Calculations on cubic Ti-Nb-Co compound TiNbCo₄ (F4̄3m, #216) with DFT (PBE) yield a magnetic moment of 0.25 μB/atom.
Calculations on orthorhombic Ti₂NbVS₈ (titanium niobium vanadium sulfide) (Pmmm, #47) (+1.5% shear strain between [010] and [100]) with SCAN yield a magnetic moment of 0.13 μB/atom.
Calculations on Cu3ZnV8O16 (C2) with r2SCAN meta-GGA yield a magnetic moment of 0.03 μB/atom.
Calculations on Mn2CoNb2O8 (C2/c) with r2SCAN meta-GGA yield a magnetic moment of 0.00 μB/atom.
With DFT (PBE), we obtain for orthorhombic WVO₄ (tungsten vanadium oxide) (Cmmm, #65) (+1% uniaxial strain along [010]) a magnetic moment of 0.35 μB/atom.
Calculations on rhombohedral MnCO₃ (R3̄c, #167) (at 5 GPa) with DFT (PBEsol) yield a magnetic moment of 1.00 μB/atom.
Calculations on trigonal MnRuCo₂Ge₂ (manganese ruthenium cobalt germanide) (P3̄m1, #164) with DFT-LDA yield a magnetic moment of 0.84 μB/atom.
With DFT (PBE), we obtain for rhombohedral PbFe₂HfO₆ (lead iron hafnium oxide) (R3, #146) a magnetic moment of 0.00 μB/atom.